Computed values

crystal, space group, system, functional, result
AgZn2GaSe4, I-42m, "gap: HSE06, wavelength: 589, thickness: 500", "r2SCAN with independent particles and HSE06's gap, at long wavelengths", long-wave refractive index by independent particles 2.57; long-wave birefringence by independent particles 0.012
KAsO3, P212121, -, r2SCAN, shear modulus 13 GPa; Young's modulus 32 GPa
scandium carbide (Sc5C), R-3m, -, r2SCAN, shear modulus 38 GPa; Young's modulus 95 GPa
MnPtAl intermetallic, P6_3/mmc, -, "r2SCAN, with independent particles", film's extinction coefficient k at 248 nm 1.97; film's refractive index n at 248 nm 1.81
Cu2GeTeSe2, Cmc2_1, -, r2SCAN+rVV10, bulk modulus 66 GPa
RbSn3As3, Pnma, -, "AMSET without the carriers' screening of phonons (r2SCAN's bands fitted to HSE06's, with spin-orbit coupling)", Seebeck coefficient with 10¹⁹ electrons per cm³ at 900 K by AMSET -404 μV/K; rate at which polar phonons scatter electrons in the pure crystal at 900 K 107.4 per ps; share of polar phonons in the pure crystal's scattering of electrons at 900 K 83 %
strontium lanthanum niobium oxide (Sr3LaNb3O12), R3, "gap: HSE06, wavelength: 365, pitch: 164, height: 268", "Meep, on r2SCAN with the gap of HSE06", efficiency of a flat lens's zone at 365 nm 69.2 %
yttrium scandium oxide (Y3ScO6), R-3, (0001)-oriented surface, r2SCAN+rVV10, surface energy 1.59 J/m2
scandium zirconium carbide (Sc2ZrC2), P-3m1, -, r2SCAN, formation energy -0.76 eV/atom
rubidium aluminum phosphide (RbAlP), C2/m, -, AFQMC on the volume (against r2SCAN+rVV10), correction by AFQMC to the volume -0.2 %
BaIn intermetallic, Cmcm, -, r2SCAN+rVV10, density 5.15 g/cm³; energy above competing phases 37 meV/atom; cohesive energy 2.99 eV/atom; states at Fermi level 0.11 per eV per atom
sulvanite Cu3NbTe4, P-43m, -, "r2SCAN+rVV10, for one domain at 0 K", size of the longitudinal piezoelectric coefficient d along c 0.0 pC/N